Crystal & Space group & Theory & Result \\
\hline
LuYAu2Bi4 & P4mm & PBEsol & density 12.44 g/cm³; mean distance to the nearest neighbour 3.080 Å; lattice constant a 4.622 Å; lattice constant c 9.335 Å; mean distance from the Lu site to its 12 nearest neighbours 3.265 Å \\
Pd3Rh & Pm-3m & PBE & density 11.67 g/cm³; mean distance to the nearest neighbour 2.769 Å; lattice constant a 3.916 Å; mean distance from the Rh site to its 12 nearest neighbours 2.769 Å \\